Calculated properties

According to PET-OMAD-S (machine-learned potential), CuAu2In (P4/mmm) has a volume of 16.6 Å^3/atom.
According to r²SCAN, Al1 N7 Sc6 (#71) (+0.8% biaxial strain in the (001) plane) has a volume of 11.1 Å^3/atom.